First-principles data

Crystal	Space group	Method	GH [GPa]	VRH Young's modulus [GPa]	Elastic tensor component C11 [GPa]	Elastic tensor component C12 [GPa]	Elastic tensor component C13 [GPa]	Elastic tensor component C33 [GPa]
hexagonal Co3Ta4	P6/mmm	EAM (force field)	44.37	121.5	247.7	126.0	86.23	295.3
trigonal SnZn2Co3	P-3m1	PET-OMat-S (machine-learned potential)	67.89	177.7	270.4	107.8	88.61	283.9
tetragonal TaAsTe	P4/nmm	MACE-MPA-0 (machine-learned potential)	14.68	38.87	105.4	54.83	9.12	37.78
rhombohedral ordered SnS0.25Te0.75	R3m	MACE-MPA-0 (machine-learned potential)	14.18	36.38	49.61	15.62	22.47	32.95